Calculated properties

| Compound | System | Method | Remark | O–C bond length [Å] | H···A distance as acceptor A in O–H···A [Å] | z coordinate relative to the highest non-hydrogen atom of the slab without adsorbate [Å] |
|---|---|---|---|---|---|---|
| α-cristobalite SiO2(101) with 4.9 single silanols per nm² | O atom (in C5CrO5; bonded to C; accepting an H bond from O; one of 4 alike) of the adsorbed product of the step Cr(CO)6 → Cr(CO)5* + CO, coverage 0.61 per nm² | r2SCAN+rVV10 | the product may have lower forms | 1.15 | 1.94 | 1.5 |